{"compound": "the reaction MoOCl4* → MoOCl3* + Cl* on Si-terminated Mo3Si(110) precovered with 14.8 H per nm²", "system": "1.35 nm² cell", "method": "optB88-vdW//rev-vdW-DF2", "remark": "the same calculation in rev-vdW-DF2 missed its lab check on clean surfaces' barriers; the layer rearranges into a higher form than its reference, and a lower one may exist; it may split as it lands; the saddle has no imaginary mode on a rigid slab", "forward barrier Ea,fwd, referenced to the adsorbed reactant [eV]": 0.19}
{"compound": "*AlCl2F → *AlClF + *Cl on Ni2Al3(10-11) (Al-terminated)", "method": "RPBE//rev-vdW-DF2", "forward barrier Ea,fwd, referenced to the adsorbed reactant [eV]": 0.45, "Ea,app (from the gas-phase reactant) [eV]": -1.47}
{"compound": "hydrogen transfer from cyclo[CH2CH2CH2CH2CHCH]* to the mixed Mo–Si-terminated tetragonal MoSi2(110) surface, giving cyclo[CH2CH2CH2CHCHCH]* + H*", "method": "RPBE//rev-vdW-DF2", "forward barrier Ea,fwd, referenced to the adsorbed reactant [eV]": 0.96, "Ea,app (from the gas-phase reactant) [eV]": 0.97}
{"compound": "adsorbed Ru(chd)(CO)3 → adsorbed Ru(cyclo[CH2CHCHCHCHCH])(CO)3 + adsorbed H on Ru(10-15) pre-covered by NH at 5.9 nm⁻²", "system": "1.69 nm² cell, chd: 1,3-cyclohexadiene", "method": "rev-vdW-DF2", "remark": "this method missed its lab check on clean surfaces' barriers; the layer rearranges into a higher form than its reference, and a lower one may exist; an adsorbed state may be short-lived; the search may have missed a lower arrangement of the layer; DFT didn't follow the whole path", "forward barrier Ea,fwd, referenced to the adsorbed reactant [eV]": 1.37}
{"compound": "reaction Ti(N(CH3)2)3(Cp)* → Ti(N(CH3)2)2(Cp)* + N(CH3)2* on Si-terminated C54-TiSi2(111) precovered with 3.3 N(CH3)2 per nm²", "system": "cell cross-section 1.82 nm^2", "method": "optB88-vdW//rev-vdW-DF2", "remark": "the same calculation in rev-vdW-DF2 missed its lab check on clean surfaces' barriers", "forward barrier Ea,fwd, referenced to the adsorbed reactant [eV]": 1.79, "Ea,app (from the gas-phase reactant) [eV]": 0.83}
{"compound": "*CH3O → *CH3 + *O on Mo5Si3(110) (Si-terminated)", "method": "r2SCAN+rVV10//rev-vdW-DF2", "remark": "the same calculation in rev-vdW-DF2 missed its lab check", "forward barrier Ea,fwd, referenced to the adsorbed reactant [eV]": 1.25}
{"compound": "NH2* → NH* + H* on θ-CuAl2(101) (Al/Cu-terminated)", "method": "rev-vdW-DF2", "remark": "this method missed its lab check", "forward barrier Ea,fwd, referenced to the adsorbed reactant [eV]": 1.39}
{"compound": "reaction Co(acac)2* → Co(acac)* + acac* on Al/Co-terminated CoAl(110)", "system": "acac: acetylacetonate", "method": "r2SCAN+rVV10//rev-vdW-DF2", "remark": "the same calculation in rev-vdW-DF2 missed its lab check; the energy of spin polarization is rev-vdW-DF2's; the program warned about an electronic state; may be bound too weakly, as this method favours another spin; the slab's lower magnetic state isn't used", "forward barrier Ea,fwd, referenced to the adsorbed reactant [eV]": 1.67}
{"compound": "transfer of one hydrogen atom from SiH4* to the surface, leaving SiH3*, on NiSi(111) (Ni/Si-terminated, 2.6 preadsorbed PF3/nm²)", "system": "cell cross-section 1.16 nm^2", "method": "RPBE//rev-vdW-DF2", "remark": "the reactant is unbound in this method, so this means little", "forward barrier Ea,fwd, referenced to the adsorbed reactant [eV]": 0.31}
{"compound": "splitting of CH3C(CH2)N* into CH3CN* and CH2* on the silicon-terminated (111) face of CoSi2 already carrying 5.4 adsorbed nitrogen atoms per square nanometer", "system": "cell cross-section 1.12 nm^2", "method": "r2SCAN+rVV10//rev-vdW-DF2", "remark": "the same calculation in rev-vdW-DF2 missed its lab check on clean surfaces' barriers; the surface itself rearranges; the layer has a lower arrangement that the search missed; the barrier may be too high, as the path starts above the reactants' lowest state; may include a further rebuilding of the surface; the layer is metastable", "forward barrier Ea,fwd, referenced to the adsorbed reactant [eV]": 2.91}
{"compound": "dissociation of adsorbed Ti(CH3)Cl3 into adsorbed Ti(CH3)Cl2 and Cl on the N/Ti-terminated TiN(100) surface", "method": "r2SCAN+rVV10//rev-vdW-DF2", "remark": "the same calculation in rev-vdW-DF2 missed its lab check", "forward barrier Ea,fwd, referenced to the adsorbed reactant [eV]": 1.14, "Ea,app (from the gas-phase reactant) [eV]": -2.78}
{"compound": "surface reaction cyclo[C(CHCH2)CCHCHCH]* → cyclo[C(CHCH2)CCCHCH]* + H* over the Al-terminated (100) plane of NiAl", "method": "optB88-vdW//rev-vdW-DF2", "remark": "the same calculation in rev-vdW-DF2 missed its lab check", "forward barrier Ea,fwd, referenced to the adsorbed reactant [eV]": 1.26}
{"compound": "SiF2CH3* decomposition to CH3* and SiF2* over the Si-terminated (210) facet of HfSi (lattice parameters ordered b < c < a)", "method": "rev-vdW-DF2", "remark": "this method missed its lab check", "forward barrier Ea,fwd, referenced to the adsorbed reactant [eV]": 0.99}
{"compound": "splitting of Ta(CH3)3Cl2* into Ta(CH3)2Cl2* and CH3* on the silicon-terminated (10-12) face of TaSi2 already carrying 17.7 adsorbed tantalum atoms per square nanometer", "system": "cell cross-section 1.53 nm^2", "method": "rev-vdW-DF2", "remark": "this method missed its lab check on clean surfaces' barriers; the surface itself rearranges; it may split as it lands; the layer has a lower arrangement that the search missed; the saddle is mainly another motion than the bond's breaking", "forward barrier Ea,fwd, referenced to the adsorbed reactant [eV]": 0.42}
{"compound": "the reaction SiHCl3* → SiCl3* + H* on Si-terminated IrSi(011) (axes b < a < c) precovered with 3.8 PF3 per nm²", "system": "1.57 nm² cell", "method": "r2SCAN+rVV10//rev-vdW-DF2", "remark": "the same calculation in rev-vdW-DF2 missed its lab check on clean surfaces' barriers", "forward barrier Ea,fwd, referenced to the adsorbed reactant [eV]": 0.22, "Ea,app (from the gas-phase reactant) [eV]": -0.17, "change in transition-state energy from the clean surface, with both energies relative to the gas [eV]": 0.35}
{"compound": "CH3(ads) → CH2(ads) + H(ads) on Mo(321) (CH3 precoverage 7.2 nm⁻²)", "system": "cell cross-section 1.11 nm^2", "method": "r2SCAN+rVV10//rev-vdW-DF2", "remark": "the same calculation in rev-vdW-DF2 missed its lab check on clean surfaces' barriers; the search may have missed a lower arrangement of the layer", "forward barrier Ea,fwd, referenced to the adsorbed reactant [eV]": 0.49, "reverse activation barrier from the separately adsorbed products [eV]": 1.04, "change in transition-state energy from the clean surface, with both energies relative to the gas [eV]": 0.27}
{"compound": "loss of one Cl atom from adsorbed WCl3 to the W(110) surface, leaving WCl2* and Cl*", "method": "optB88-vdW//rev-vdW-DF2", "remark": "the same calculation in rev-vdW-DF2 missed its lab check; the saddle is mainly another motion than the bond's breaking", "forward barrier Ea,fwd, referenced to the adsorbed reactant [eV]": 0.41}
{"compound": "the reaction Si3H8* → SiH3SiHSiH3* + H* on Si/Ti-terminated Ti5Si3(0001)", "method": "r2SCAN+rVV10//rev-vdW-DF2", "remark": "the same calculation in rev-vdW-DF2 missed its lab check; run without spin, with rev-vdW-DF2's change with spin added; the program warned about an electronic state; it probably has a faster way to split", "forward barrier Ea,fwd, referenced to the adsorbed reactant [eV]": 0.31, "Ea,app (from the gas-phase reactant) [eV]": -2.43}
{"compound": "reaction Ir(cod)(Cp)* → Ir(cyclo[CCHCHCHCH])(cod)* + H* on Ir(211) precovered with 7.7 NH per nm²", "system": "1.82 nm² cell, cod: 1,5-cyclooctadiene", "method": "RPBE//rev-vdW-DF2", "remark": "an adsorbate's ring lies on the surface, and has nearly left its metal; the reactant is unbound in this method, so this means little; the top lies below the separated reactants or products", "forward barrier Ea,fwd, referenced to the adsorbed reactant [eV]": -0.72}
{"compound": "reaction ScCp3* → ScCp2* + (Cp)* on Al/Sc-terminated Al3Sc(111) precovered with 6.9 CH3 per nm²", "system": "cell cross-section 2.03 nm^2", "method": "rev-vdW-DF2", "remark": "this method missed its lab check on clean surfaces' barriers; the surface itself rearranges; the layer rearranges into a higher form than its reference, and a lower one may exist; only an estimate, as no saddle converged", "forward barrier Ea,fwd, referenced to the adsorbed reactant [eV]": 0.74}
{"compound": "the reaction SiF* → F* + Si* on Pt(111)", "method": "rev-vdW-DF2", "remark": "this method missed its lab check; the saddle has no imaginary mode on a rigid slab; the top lies below the separated reactants or products", "forward barrier Ea,fwd, referenced to the adsorbed reactant [eV]": 2.39}
{"compound": "Rh(100): cyclo[C(CHO)CHCHCHCH]* → cyclo[C(CO)CHCHCHCH]* + H*", "method": "r2SCAN+rVV10//rev-vdW-DF2", "remark": "the same calculation in rev-vdW-DF2 missed its lab check", "forward barrier Ea,fwd, referenced to the adsorbed reactant [eV]": 0.73}
{"compound": "reaction CH3CH(CH3)CH3* → CH3CH(CH2)CH3* + H* on Al-terminated D023-ZrAl3(110)", "method": "rev-vdW-DF2", "remark": "this method missed its lab check", "forward barrier Ea,fwd, referenced to the adsorbed reactant [eV]": 1.41, "Ea,app (from the gas-phase reactant) [eV]": 1.05}
{"compound": "reaction Al(EtCp)Cl2* → AlCl2* + (EtCp)* on Al/Ir-terminated IrAl(110)", "method": "RPBE//rev-vdW-DF2", "remark": "an adsorbate's ring lies on the surface, and has nearly left its metal", "forward barrier Ea,fwd, referenced to the adsorbed reactant [eV]": 0.58}